Calculated properties

Crystal, Symmetry, System, Functional, Remark, Result
Be2HgZnS4, Cm, -, DFT (r2SCAN), -, mean atomic volume 18.3 Å³/atom
MnCuPt8, P4/m, -, DFT (r2SCAN), not the ground state, density of electronic states g(E) within roughly 0.4 eV on either side of the Fermi level 0.968 states/eV per atom; spin polarization near the Fermi level 1.90 %; highest zone-center phonon frequency of the computed cell 206.8 1/cm; largest local spin magnetic moment μ_spin 4.143 μ_B; enthalpy of mixing ΔH_mix from the I4/m end members CuPt4 and MnPt4 -5.135 meV per atom
InGa4AlSb6, P3m1, -, DFT (r2SCAN), -, mean atomic volume 30.0 Å³/atom
HgInGaTe4, I-4, -, DFT-PBEsol, -, mean atomic volume 32.6 Å³/atom
zinc-blende ZnTe, -, +2.25% shear strain between [110] and [001], DFT-PBEsol, -, E(ε) − E(0) 1.421 meV per atom; shear stress σs 0.729 GPa
GaAl3P3Sb, Pmm2, -, optB88-vdW, -, theoretical minimum direct energy gap 0.988 eV
ordered Ba0.25Sr0.75NiSi, I4mm, at 3 GPa, r2SCAN+SOC, -, density of electronic states g(E) within roughly 0.4 eV on either side of the Fermi level 0.667 states/eV per atom
Na2AcYS4, P2/m, at 4.5 GPa, MS-PBEl, -, mean atomic volume 23.3 Å³/atom
In5Sb3Te3, Pmm2, -, LAK, -, theoretical minimum direct energy gap 0.479 eV
Pb3CdSnS5, R3m, "+1% uniaxial strain along [0001], other dimensions held", RS-DDH, -, theoretical minimum direct energy gap 0.699 eV
Re2Al, I4/mmm, -, DFT (r2SCAN), -, "bulk resistivity × MFP, c direction 13.66 10⁻¹⁶ Ω m²"
SnGe3C2, Cm, at 2 GPa, DFT (r2SCAN), -, lowest zone-center optical phonon frequency (negative if imaginary) 73.96 1/cm